Computed values

a free-standing (010) film of 3 cation layers cut from polar orthorhombic (Pca21) HfO2, polar axis c, bare by HSE06 on r2SCAN+rVV10 geometries (remark: not checked against measurements; it may have no barrier to the lower form; only metastable) => magnitude of the vacuum-level step across the film 0.24 eV
sapphire (aluminium oxide), Pt at the Al position, lowest-energy structure taken separately for each charge by DFT (r2SCAN) (remark: not checked against measurements) => donor level (0/1+) above Ev 3.37 eV, pressure derivative of the (+1/0) level position above the valence-band maximum 15 meV/GPa, pressure coefficient of the depth of the (+1/0) charge transition level below the conduction band edge 35 meV/GPa
wurtzite gallium(III) nitride, pair made of As at the N position and a native Ga interstitial, lowest-energy structure taken separately for each charge by DD-r2SCAN (remark: not checked against measurements) => Ω_rel for q = +1 with EF at the valence-band maximum 37.1 Å^3, relaxation volume for q = +1, EF at the CBM 43.2 Å^3, biaxial strain coefficient of the formation energy ((001) plane, tensile strain positive) in charge state +1, Fermi energy at the valence-band maximum -803 meV/%, strain derivative of the defect formation energy for uniaxial stress along [100] (tensile strain positive), charge state +1, EF at the VBM, minimum over defect orientations -317 meV/%, max. dE_f/dε over orientations (uniaxial stress ∥ [100], tensile ε > 0, q = +1, EF = E_VBM) -176 meV/%
aqueous oxidation of the Si-Si bond of SiH(OH)-SiH2 in the ring SiH(OH)(SiH2)3 (a cluster model of amorphous silicon) by HO2⁻, extra explicit H2O: 3, etchant: 1 mol/L, reaction type: multistep oxidation by B3LYP-D4/C-PCM (remark: this method missed its lab check) => Gibbs free energy increase at 25 °C between the two points that define the ωB97M-V barrier 36.5 kJ/mol
otherwise clean GaP(001)-2×4 with mixed dimers, reaction AsH3(g) + Cl* → AsH2* + HCl(g) (exchange with a surface group; the molecule's H atom bonds to the surface group's Cl atom, and the rest of the molecule stays on the surface) at a surface Ga atom, H* on a neighboring P, 2.36 nm² periodic cell by HSE06-D3(BJ)//r2SCAN+rVV10 (remark: not checked against measurements) => ΔE from infinitely separated reactants to infinitely separated products 0.47 eV, reaction energy ΔEr before product desorption, referenced to the separated reactants 0.09 eV, desorption energy E_des of the gaseous product 0.38 eV
gallium(III) arsenide (F-43m, No. 216), substitutional C on the Ga site at the Ga core of the undissociated 60° dislocation, Burgers vector 1/2⟨110⟩, line along ⟨110⟩, glide plane (111), core structure: glide set, with a 5/7 ring and a single period, one defect per 16.0 Å of line by DFT (r2SCAN) (remark: not checked against measurements) => Fermi level above the bulk VBM at which the defect at the core changes between charge states 0 and -1 0.56 eV, ε(+1/0) − E_VBM in the bulk 0.85 eV
gas-phase reaction CH3CH2NCH2 → CH2NCH2 + CH3 by ωB97M-V//PBE0-D3(BJ) (remark: not checked against measurements) => 298 K enthalpy of reaction 324.9 kJ/mol
zinc-blende ZnSe, In at the Zn position, q = +1, without phonon-carrier scattering by r2SCAN + T-matrix and Boltzmann transport (remark: this method missed its lab check on dopants that give free carriers; the defect's scattering is probably a little low) => defect concentration at which κ_latt(300 K) is 10% below its defect-free value 7e+19 per cm³
wurtzite AlN (P63mc), Pt on Al's site, net spin 2 μB at charge +1 and 3 μB at charge 0 by DD-r2SCAN + one-dimensional multiphonon theory with HSE06 coupling (remark: from an extrapolated curve; depends on where the coupling is taken; such values missed their lab check badly, and real capture can be far faster) => direct MPE hole capture cross section at 300 K (initial charge 0) 1.1e-18 cm²
gaseous Ti(OMe)3(OSiMe3), name: trimethoxo(trimethylsiloxo)titanium by PBE0-D3(BJ)//ωB97X-D3(BJ) (remark: not checked against measurements) => vertical IP 9.09 eV, adiabatic ionization energy 8.55 eV, EA (adiabatic) 0.45 eV, negative-ion vertical detachment energy 1.35 eV
amorphous mixed oxide of indium, gallium and zinc in the atomic proportions 3:2:1, H atom (of a hydroxyl; nearest O at 1.054 and 1.40 Å; its O has Ga at 1.86 Å (which has 5 O), Ga at 2.02 Å (5 O)) at an O vacancy with two H 2.1 and 4.1 Å away (charge +2; as one H on metal and a hydroxyl; the missing O was bonded to 1 In and 2 Ga; the metals nearest to the vacant site are Ga at 2.4 Å, In at 2.5 Å, Ga at 2.6 Å, In at 3.2 Å and In at 3.3 Å) by DFT (r2SCAN) (remark: such values missed their lab check, which had only other elements; a learned potential made the glass) => ²H quadrupole coupling constant C_Q 0.098 MHz, η (EFG) 0.13
tantalum metal (Im-3m, No. 229), Zn replacing Ta at the coherent twin interface with (112) twin plane, after shear displacement parallel to the boundary plane, starting from the ideal structure by PBEsol on r2SCAN geometries (remark: not checked against measurements; the reference site may not be converged) => segregation energy at the site closest to the fault plane (negative = bound) -0.099 eV
β-trisilicon tetranitride (P6_3/m, No. 176), Tc at the Si position, N↑ − N↓ equivalent to 2 μB at q = -3 and 3 μB at q = -4, higher-lying local minimum at q = -3 by DFT (r2SCAN) (remark: one charge is never the lowest (negative U); an unsure charge correction; such values missed their lab check) => relaxation energy in charge state -3, from the equilibrium geometry of charge state -4 1.24 eV, relaxation energy in charge state -4, from the equilibrium geometry of charge state -3 1.07 eV
layered hexagonal (held flat) AlN with In on 12.5% of the cation sites and Y on 12.5% of the cation sites, stress-free, one quasi-random Al36In6Y6N48 cell by DFT (r2SCAN) (remark: not checked against measurements) => a-axis lattice parameter 3.433 Å, lattice constant c 4.421 Å
AlN in the flat-layer P6_3/mmc-type hexagonal structure (planarity imposed), with Be on 8.33% and Hf on 8.33% of cation sites, zero stress, one Al40Be4Hf4N48 special quasirandom structure (SQS) by HSE06 on r2SCAN+rVV10 geometries (remark: not checked against measurements) => valence band edge relative to the wurtzite VBM, with levels aligned at the anions 1.10 eV, conduction-band offset relative to the wurtzite phase, aligned at the anions 0.51 eV
aqueous HF2⁻ etching of the Si–O bond of Si(OH)3-OC(O)CH3 (cluster model of deposited SiO2), associative pathway, 3 additional explicit waters, etchant concentration 1 mol/L by ωB97M-V/SMD//B3LYP-D4 (remark: this method missed its lab check) => activation free energy at 25 °C (largest rise from the reactants or any earlier minimum) 23.9 kJ/mol, log₁₀(k_TST/s⁻¹) per bond (25 °C, [etchant] = 1 M) 8.6, log10 of the dilute-limit bimolecular TST rate constant per bond in M⁻¹ s⁻¹ at 25 °C 8.6
Ta2N (P-3m1), free-standing 1.87 nm thick (01-11) film, 24 atomic layers, both faces Ta-terminated and cut 0.18 Å above the next N layer, 300 K, current along [11-2-3] by PBEsol + non-self-consistent spin-orbit coupling on rescaled r2SCAN geometries (remark: not checked against measurements) => ballistic conductance per unit width 12.5 G₀/nm, G_ballistic/A 0.521 ×10¹⁵ S/m², ballistic conductance per unit area normalised by its bulk value 0.648, conductivity normalised by its bulk value at the same constant τ 0.354
monoclinic zirconium oxide (P2_1/c, No. 14), pair made of Sr at the Zr position and a vacancy on the O sublattice, charge +1, spin 1/2, on the O site with 3 Zr at a mean 2.09 Å, about C1 symmetry, nucleus: Zr with 7 O at 2.03 to 2.26 Å, 2.17 Å from the atom with the most spin by DD-PBE0 on HSE06 geometries (remark: this charge is never the stable one) => quadrupole interaction constant eQV_zz/h for zirconium-91 15.3 MHz, Voronoi spin population of the atom -0.006 electrons
rutile GeO2 (P42/mnm), interstitial H, charge +1, no free-carrier scattering, 1e20 defects/cm³, averaged over directions by HSE06 (partly with r2SCAN force constants) + T-matrix and Boltzmann transport (remark: the same calculation in r2SCAN missed its lab check on dopants that give free carriers; the defect's scattering is probably a little low) => lattice thermal conductivity κL at 300 K with the defect modeled as a massless force-constant perturbation 48.5 W m-1 K-1
metal-ferroelectric-metal stack of (001)-oriented Pca2_1 Hf0.5Zr0.5O2 and Ni(001) electrodes at zero bias, 6 cation planes thick, ordered alloy, fcc Ni strained to fit the film, abrupt single-domain model, polarization relative to cubic fluorite, at the interface P points toward by r2SCAN+rVV10 (remark: not checked against measurements) => areal density of contacts between oxygen in the film and nickel in the electrode 9.5 per nm², minimum O(film)–Ni(electrode) interatomic distance d_min 1.98 Å, average O(film)–Ni(electrode) contact distance 2.03 Å, areal density of contacts between hafnium in the film and nickel in the electrode 13.3 per nm², minimum Hf(film)–Ni(electrode) interatomic distance d_min 2.54 Å, average Hf(film)–Ni(electrode) contact distance 2.86 Å
clean nickel (111) surface, ordered monolayer of the carboxylic acid C7HF5O2 (R-COOH → RCOO* + ½ H2, R = pentafluorophenyl), 2.75 × 10¹⁴ molecules/cm², 1 per cell by rev-vdW-DF2 (remark: this kind of calculation missed its lab check) => monolayer thickness (top atom of the uncoated surface to top atom of the molecules, excluding H) 8.2 Å
gaseous InMe3(thf), name: trimethyl(tetrahydrofuran)indium by G0W0@ωB97X-D3(BJ)//ωB97X-D3(BJ) (remark: not checked against measurements) => negative of the energy of occupied level 20 relative to vacuum, counted from the highest, degenerate levels grouped 23.0 eV, negative of the energy of occupied level 21 relative to vacuum, counted from the highest, degenerate levels grouped 24.4 eV, negative of the energy of occupied level 22 relative to vacuum, counted from the highest, degenerate levels grouped 25.4 eV, negative of the energy of occupied level 23 relative to vacuum, counted from the highest, degenerate levels grouped 32.7 eV
amorphous In-Ga mixed oxide with a molar In-to-Ga ratio of 1:2, O atom (bonded to 1 In and 3 Ga; 3.64 Å from the defect) at an O vacancy holding two H (charge 0; as two H on metals; the missing O was bonded to 1 In and 2 Ga; nearest metals Ga at 2.0 Å, Ga at 2.2 Å, In at 2.3 Å, Ga at 2.8 Å and Ga at 3.5 Å) by DFT (r2SCAN) (remark: not checked against measurements; a learned potential made the glass; with the core hole its sign may differ) => initial-state contribution to the O 1s binding energy shift from the average over O atoms in the defect-free film 0.18 eV, O 1s binding energy shift without final-state effects, relative to the same atom in the absence of the defect 0.06 eV
(101) surface of α-cristobalite SiO2 with 4.9 Q³ silanols/nm², band of the antisymmetric Si-H stretch of SiH2 bonded to Cl and O (one mode per cell) at the reacting site after the step O-SiMe3* + SiH2Cl2 → O-SiH2Cl* + SiMe3Cl (earlier: SiMe3(NMe2) binds at O-H and loses NMe2 as HNMe2), in-plane cell area of 1.6 nm² by rev-vdW-DF2 (remark: the product may have lower forms) => mean bond length ⟨r⟩ of the stretching bonds 1.483 Å